Simulation summary

formula, space group, system, method, electron work function [eV]
monoclinic TaMoC (tantalum molybdenum carbide), No. 12, (001) face, DFT-r2SCAN, 4.40